With r2SCAN, we obtain for ZrW₂O₈ [C2/c, monoclinic] a mean separation ⟨d⟩ between tungsten and its 5 closest neighbors of 1.896 angstrom.